Simulation summary

[HSE06] CaHfCu4Al2 (P-6m2), Mo_Hf, 1 out of 4: density of electronic states g(E) within roughly 0.4 eV on either side of the Fermi level = 0.336 states/eV per atom
[r²SCAN+rVV10] In4GaAl2N7 (Cm), Pb_In (site 1 of 4), 1 out of 8 (remark: doubtful: it includes the strain energy of another functional's geometry): ΔE_sub = 2.45 eV
[LDA] NiAs-type AlAs (P6_3/mmc), Ge_As, 1 out of 36 (remark: doubtful: it includes the strain energy of another functional's geometry): ΔE_sub = 1.11 eV
[r2SCAN] TiIrCoAl (P4mm), Cu substituting for Ir, 1 in 8: density of electronic states g(E) within roughly 0.4 eV on either side of the Fermi level = 0.623 states/eV per atom
[optB88-vdW] Ru2GeSn (P4/mmm), (110)-oriented surface, 8.7 Å thick layer: calculated band gap = 0.00 eV
[MACE-MPA-0 (machine-learned potential)] BaSrLaFeO6 (F-43m) (remark: not the ground state): ΘD (elastic) = 363.4 K
[MACE-MPA-0 (machine-learned potential)] RhInBi (F-43m): longitudinal wave velocity of the polycrystalline aggregate = 3.024 km/s, transverse elastic wave velocity in the polycrystal = 1.440 km/s, ΘD (elastic) = 168.2 K
[BLYP] LuCr4Al8 (I4/mmm), neutral V_Cr, relative to the pure elements, supercell of 26 atoms (remark: doubtful: it includes the strain energy of another functional's geometry): defect formation enthalpy ΔHf = 0.85 eV
[r²SCAN+D3(BJ)-ATM] MgV4GaC2 (P-6m2): E_f = -0.47 eV/atom
[PBEsol] HfMn4Ga (F-43m), neutral Hf vacancy, 24-atom cell: density of electronic states g(E) within roughly 0.4 eV on either side of the Fermi level = 1.315 states/eV per atom, spin polarization ratio near the Fermi energy = 12.32 %, total magnetization of the cell = 3.504 μB, highest spin moment of any atom = 0.694 μB
[PET-MAD-S 1.6 (machine-learned potential)] Hf8ZrTi3N4 (C2/m): transverse elastic wave velocity in the polycrystal = 2.600 km/s, ΘD (elastic) = 338.7 K
[HSE06] KBiSeTe (R3m): calculated widest DOS gap near the Fermi level EF = 1.730 eV, calculated HOMO-LUMO gap = 1.730 eV
[vdW-DF2] CsCuCdSeS (C2/m) (remark: doubtful): mh* (harmonic average over directions) = 1.202 m_0
[BLYP] ScTi2Fe3 (P4/mmm), W_Ti, 1 out of 8 (remark: doubtful: it includes the strain energy of another functional's geometry): ΔE_sub = 0.42 eV
[HSE06] cubic AgNbO3: unit-cell parameter a = 3.950 Å, crystal density = 6.701 g/cm³, mean nearest-neighbour distance = 2.139 Å, average distance between Nb and its 6 nearest neighbours = 1.975 Å; vs measured: a = 3.96 Å (cubic Pm-3m, 903 K); AgNbO3 (perovskite type): density = 6.782 g/cm³ (X-ray cell volume)
[PBEsol] CsLiCdSe2 (I-4m2): unit-cell parameter a = 4.349 Å, length of lattice vector c = 14.57 Å, crystal density = 4.943 g/cm³, mean nearest-neighbour distance = 2.872 Å, average distance between Cd and its 4 nearest neighbours = 2.656 Å
[HSE06] Cd2Hg3Te5 (Imm2), (100) surface, 4.6 Å film: mean nearest-neighbour distance = 2.756 Å, z_max − z_min of the slab's atomic positions = 2.828 Å, closest atom–atom distance = 2.750 Å
[r²SCAN+D4] Ga4Al2PAs5 (R3), Se_As (site 2 of 3), 1 out of 20: ΔE_sub = 0.61 eV
[optB88-vdW] Ca3ZnCd3 (Imm2): E_f = -0.37 eV/atom
[PBEsol] Ge5Si11 (Cm), neutral V_Si (site 8 of 11), 32-atom supercell: calculated HOMO-LUMO gap = 0.000 eV
[PBEsol] MgPt4Pd4 (I4/mmm): volume = 14.8 Å³/atom
[PET-OMAD-S (machine-learned potential)] CaMg2Y3 (P4/mmm): incompressibility = 32 GPa
[LDA] TaCo8 (I4/mmm) (remark: doubtful: it includes the strain energy of another functional's geometry): E_f = -0.03 eV/atom
[optPBE-vdW] NiSn3 (P6_3/m), (10-10)-oriented surface, 12.2 Å thick layer: density of electronic states g(E) within roughly 0.2 eV on either side of the Fermi level = 0.441 states/eV per atom